DFT results

When ScHfPt4In2 [P-6m2, hexagonal] is calculated with r²SCAN, the magnitude of the Hf quadrupole coupling constant is 1345 MHz, the frequency of the uppermost Hf NQR line is 288 MHz, the In-site Vzz is 20.7 ×10²¹ V/m², the asymmetry parameter of the electric field gradient at In is 0.00, the magnitude of the In quadrupole coupling constant is 387 MHz and the frequency of the uppermost In NQR line is 64.5 MHz.
We ran r2SCAN+rVV10 on potassium bromoplatinite [P4/mmm, tetragonal] and found that its magnitude of the Br quadrupole coupling constant is 296 MHz and its frequency of the uppermost Br NQR line is 148 MHz.
We ran r²SCAN on Hf2Nb2Au [I4/mmm] and found that its magnitude of the Nb quadrupole coupling constant is 49.9 MHz and its frequency of the uppermost Nb NQR line is 8.31 MHz.
When HfIr2Cu [P4/mmm, tetragonal] is calculated with r²SCAN, the magnitude of the Cu quadrupole coupling constant is 10.3 MHz and the frequency of the uppermost Cu NQR line is 5.14 MHz.
When BaSr2Zn [P4mm, tetragonal] is calculated with r²SCAN, the magnitude of the Zn quadrupole coupling constant is 2.09 MHz and the frequency of the uppermost Zn NQR line is 0.628 MHz.
When MnNbCl6 [C2/c] is calculated with r2SCAN+U+rVV10, the magnitude of the Nb quadrupole coupling constant is 87.9 MHz and the frequency of the uppermost Nb NQR line is 14.7 MHz.
When Y3IrPdAl2Sn2 [Amm2, orthorhombic] is calculated with r²SCAN, the magnitude of the Al quadrupole coupling constant is 11.0 MHz, the frequency of the uppermost Al NQR line is 3.20 MHz, the Sn-site Vzz is -15.0 ×10²¹ V/m² and the asymmetry parameter of the electric field gradient at Sn is 0.37.
We ran r²SCAN on CuZn2MnSe4 [I-42m] and found that its magnitude of the Zn quadrupole coupling constant is 0.759 MHz, its frequency of the uppermost Zn NQR line is 0.228 MHz, its Mn-site Vzz is -0.50 ×10²¹ V/m², its asymmetry parameter of the electric field gradient at Mn is 0.00, its magnitude of the Mn quadrupole coupling constant is 3.96 MHz and its frequency of the uppermost Mn NQR line is 1.19 MHz.